{"formula": "otherwise clean InP(110)", "case": "reaction AsHC(CH3)3* → AsH* + H* + CH2C(CH3)2(g) (β-hydride elimination; the group's β H atom goes to a surface P atom that is bonded to its site) at two bonded surface atoms (In-AsHC(CH3)3 and P-H), 1.47 nm² cell", "xc": "rev-vdW-DF2//r²SCAN+rVV10", "remark": "not checked against measurements", "reaction energy to the separated products [eV]": 1.77, "ΔEr to the adsorbed product state, prior to desorption [eV]": 1.40, "E_des (product) [eV]": 0.37}
{"formula": "Ta₂C", "sg": "P-3m1, #164", "case": "one Cl atom captured by the Ta monovacancy", "xc": "RPBE on rescaled r²SCAN geometries", "remark": "not checked against measurements; the lowest interstitial has a host atom off its site, which may take a high barrier to reach; in the undisturbed crystal it would dissolve less, bind to vacancies more strongly and perhaps move faster", "log₁₀(N_vac/N_host) for a trapped Cl fraction of 0.5 at T = 100 °C": -77.1, "log₁₀(N_vac/N_host) for a trapped Cl fraction of 0.5 at T = 400 °C": -42.5, "log₁₀(N_vac/N_host) for a trapped Cl fraction of 0.5 at T = 800 °C": -26.5}